With DFT (r2SCAN), we obtain for Si: the Si(001) surface with 1 Ge, 1 O, 1 Si and 3 H added, structure 4da60a an energy from the start of -4.67 eV.